DFT results

rVV10 gives a sheet of Ta5Te2 in I4/mmm (1 layer) a calculated bandgap energy of 0.00 eV. HSE gives InBi in P4/nmm a calculated bandgap energy of 0.00 eV. optB86b-vdW gives a neutral Si antisite on the Te site (Si<sub>Te</sub>) in a sheet of Si<sub>2</sub>Te (24-atom supercell) (remark: doubtful) a workfunction of 4.18 eV. PET-OMAD-S (machine-learned potential) gives the triclinic Pb<sub>2</sub>AuI<sub>7</sub>(100) surface in P-1, #2 (12.9 Å thick film) a surface energy of 0.11 J/m². r²SCAN gives Na substituting for Si in Zn2SiO4 in I-42d (1 in 6) a substitution energy E<sub>sub</sub> of 11.14 eV. DD-r2SCANH gives a neutral B vacancy defect (Vac<sub>B</sub>) in hexagonal Mg<sub>2</sub>ZnBN<sub>3</sub> in P6<sub>3</sub>/mmc, #194 (42-atom supercell) (remark: doubtful) a calculated max. energy gap near E<sub>F</sub> of 1.968 eV. vdW-DF2 predicts that the (100) surface of Y3Fe2B2N3 in I4/mmm (6.8 Å film) (remark: doubtful: it includes the strain energy of another functional's geometry) has a surface energy of 1.99 J/m². HSE03 predicts that TiIr2 in C2/m has a density of states within about 0.4 eV of the Fermi energy of 0.421 states/eV per atom. r²SCAN gives a neutral Pd vacancy defect (Vac<sub>Pd</sub>) (site 1 of 4) in monoclinic Pd<sub>7</sub>In<sub>3</sub> in C2/m, #12 (in the palladium-rich limit, using a cell of 30 atoms) an E<sub>f</sub> of 1.25 eV. r²SCAN gives a (110)-oriented film of MoMnAs (ca. 8 Å thick, in the ordered crystal's own setting) (remark: doubtful) a magnetic moment per atom of 0.33 μB per atom. HISS predicts that monoclinic In<sub>3</sub>Ga<sub>2</sub>AlSb<sub>6</sub> in P2, #3 has a calculated max. energy gap near E<sub>F</sub> of 0.873 eV and a calculated energy gap between occupied and unoccupied states of 0.873 eV. HSE gives Ge incorporated on the As sublattice (Ge<sub>As</sub>) in a sheet of AsP (with 12.5% germanium) a calculated energy gap between occupied and unoccupied states of 1.189 eV, a total spin moment per cell of 1 μ_B and a max. atomic spin moment m<sub>s</sub> of 0.214 μ_B. DD-r2SCANH predicts that Rh2O3(II)-type Al<sub>2</sub>O<sub>3</sub> has a calculated max. energy gap near E<sub>F</sub> of 9.450 eV and a calculated energy gap between occupied and unoccupied states of 9.450 eV. As measured, Al2O3 (α, R-3c) has a band gap of 8.7 eV (single crystal). HSE predicts that orthorhombic TaNbMoAl<sub>9</sub> in Fmm2, #42 has a density of states within about 0.4 eV of the Fermi energy of 0.252 states/eV per atom. MACE-MPA-0+D3(BJ) (machine-learned potential) predicts that a neutral Li vacancy defect (Vac<sub>Li</sub>) in tetragonal LiGaO<sub>2</sub> in I-42d, #122 (supercell size: 32 atoms, reference: pure elements) has an E<sub>f</sub> of 4.66 eV. TASK gives the cubic RaPo(001) surface in Fm-3m, #225 (14.6 Å thick film) a calculated bandgap energy of 3.21 eV. PET-OMat-S (machine-learned potential) predicts that the orthorhombic KNa<sub>2</sub>P(010) surface in Pmmn, #59 (9.6 Å thick film) has a surface energy of 0.28 J/m². rVV10 gives an atomically thin sheet of orthorhombic ZrF<sub>4</sub> in Ccce, #68 (3-layer stack) an electron affinity (EA) of 4.53 eV. LDA predicts that As incorporated on the S sublattice (As<sub>S</sub>) (site 2 of 2) in monoclinic Na<sub>3</sub>BS<sub>3</sub> in C2/c, #15 (1 out of 12) (remark: doubtful) has a calculated max. energy gap near E<sub>F</sub> of 1.263 eV. r2SCAN+rVV10 gives the orthorhombic NbFeGe(100) surface in Pnma, #62 (12.5 Å thick film) a density of states within about 0.2 eV of the Fermi energy of 0.815 states/eV per atom. GGA-PBEsol predicts that the orthorhombic CdTe(010) surface in Pnma, #62 (9.5 Å thick film) has a calculated bandgap energy of 1.32 eV. In experiments on bulk CdTe (phase not stated), the band gap is 1.5 eV (bulk crystal). GAM predicts that the monoclinic Ti<sub>2</sub>Se<sub>3</sub>(010) surface in P2<sub>1</sub>/m, #11 (5.3 Å thick film) has a density of states within about 0.2 eV of the Fermi energy of 0.632 states/eV per atom. HSE06@PBE predicts that the monoclinic ordered Sn<sub>0.2</sub>Ge<sub>0.8</sub>Te(010) surface in Cm, #8 (6.3 Å thick film) has an ionization potential (IP) of 4.77 eV. HSE predicts that tetragonal Ba6SbAsCl2Br4 in I4/mmm has a density of 3.985 g/cm3, a mean nearest-neighbour distance of 3.289 Å, an a-axis lattice constant of 9.358 Å, a c of 13.43 Å, a mean As–neighbor distance (6 nearest neighbors) of 3.261 Å and a mean Sb–neighbor distance (6 nearest neighbors) of 3.388 Å. r²SCAN gives the (110) surface of ScV2 in I4/mmm (9.0 Å film) a density of states within about 0.2 eV of the Fermi energy of 1.057 states/eV per atom. r2SCAN+rVV10 predicts that a neutral In interstitial in In3PAsSb in P-4m2 (24-atom cell, from the pure elements) (remark: doubtful) has an E<sub>f</sub> of 2.00 eV. BEEF-vdW gives a neutral Co vacancy defect (Vac<sub>Co</sub>) in tetragonal Co<sub>4</sub>PtNi<sub>4</sub> in I4/mmm, #139 (supercell size: 27 atoms, reference: pure elements) (remark: doubtful: it includes the strain energy of another functional's geometry) an E<sub>f</sub> of 1.54 eV. PET-MAD-S 1.6 (machine-learned potential) gives orthorhombic Na<sub>3</sub>LiPo<sub>4</sub>Se<sub>4</sub>S<sub>4</sub> in C222, #21 a bulk modulus of 46 GPa. r2SCAN+rVV10 predicts that LaPd4Zn8 in C2/m has a density of states within about 0.4 eV of the Fermi energy of 0.439 states/eV per atom. vdW-DF2 gives monoclinic Sr<sub>3</sub>Zn<sub>11</sub> in C2/m, #12 a density of states within about 0.4 eV of the Fermi energy of 0.424 states/eV per atom. TPSSh gives trigonal LaZrSbO<sub>6</sub> in P312, #149 a calculated max. energy gap near E<sub>F</sub> of 4.588 eV and a calculated energy gap between occupied and unoccupied states of 4.588 eV. r²SCAN gives a neutral Se vacancy in Sc3SeS2 in Immm (30-atom cell) a mean outward displacement of first-shell atoms from the defect site of -0.097 Å and a maximum atomic displacement in the host lattice of 0.173 Å.